Computed values

compound & space group & expt. & functional & theoretical minimum direct band gap [eV] & theoretical E$_{gap}$ with SO coupling [eV] \\
\hline
MgF2 & Pa-3 & MgF2 (P42/mnm): band gap 12.0 eV, optical gap 11.8 eV (single crystal) & DFT-HSE06 & 9.39 & 9.38 \\